Simulation summary

PBEsol on r2SCAN geometries gives one impact of a neutral 50 eV Ar atom on reconstructed, unterminated β-Si3N4(0001) slab (normal incidence (polar angle 0°), impact parameter 0.1 Å to the highest atom (N), 0.10 Å to top N and 1.47 Å to Si 0.6 Å below the top, slab temperature 0 K, at the force maximum on the projectile) (remark: not checked against measurements; one trajectory, not a mean) a potential energy change ΔE_pot from the resting slab and far-off projectile of 16.70 eV.
r2SCAN gives one impact of a neutral 25 eV Ar atom on hydroxylated monoclinic HfO2(-111), with 2.3 terminal OH, 2.3 bridging OH and 2.3 H2O per nm² (impinging normally, impact parameters 1.16 Å (H, 0.2 Å above the top) and 1.18 Å (O, 0.3 Å below the top), slab 0 K, at the peak-force instant for the projectile) (remark: not checked against measurements; one trajectory, not a mean) a potential energy change ΔE_pot from the resting slab and far-off projectile of 16.50 eV.
PBEsol on r2SCAN geometries predicts that one impact of a neutral 35 eV Ar atom on dimerized Si(100) (2×1) with a single F chemisorbed on every dimer atom (along the surface normal, aimed 0.1 Å off the outermost atom (F), line of flight 0.11 Å from F located 1.5 Å above the top and 0.60 Å from Si at the top, substrate at 0 K, at maximum projectile force) (remark: not checked against measurements; one trajectory, not a mean) has a potential energy change ΔE_pot from the resting slab and far-off projectile of 15.31 eV.
RPBE on r2SCAN geometries gives one impact of a neutral 25 eV Xe atom on reconstructed amorphous SiO2 with F (impacting along the normal, in-plane distances 0.56 Å from F (1.4 Å below the top) and 0.92 Å from Si (2.3 Å below the top), at 0 K, when the force on the projectile peaks) (remark: not checked against measurements; one trajectory, not a mean; a learned potential made the glass) a potential energy change ΔE_pot from the resting slab and far-off projectile of 4.83 eV.
r2SCAN gives one impact of a neutral 25 eV Ar atom on O-covered W(110) (14.2 O nm⁻², added to the bare surface) (incident normal to the surface, aimed at a point 0.1 Å from the highest W atom, on a line 1.59 Å from O 1.2 Å above the top and 1.61 Å from O 1.2 Å above the top, slab at 0 K, at the time of maximum force acting on the projectile) (remark: not checked against measurements; one trajectory, not a mean) a potential energy change ΔE_pot from the resting slab and far-off projectile of 19.07 eV.
RPBE on r2SCAN geometries predicts that one impact of a neutral 75 eV Ar atom on bare Ru(0001) surface (perpendicular incidence, impact site 0.1 Å from the centre of the largest hollow among the top atoms, path missing one top Ru by 1.46 Å and another top Ru by 1.58 Å, slab temperature 0 K, at the time of peak projectile force) (remark: not checked against measurements; one trajectory, not a mean) has a potential energy change ΔE_pot from the resting slab and far-off projectile of 46.54 eV.
PBEsol on r2SCAN geometries predicts that one impact of a neutral 25 eV F atom on self-supported h-BN sheet one atomic layer thick (incident along the normal, aimed at a point 0.1 Å from the highest B atom, on a line that passes 0.10 Å from B at the top and 1.38 Å from N at the top, slab at 0 K, at the moment of the greatest force on the projectile) (remark: not checked against measurements; one trajectory, not a mean) has a potential energy change ΔE_pot from the resting slab and far-off projectile of 13.35 eV.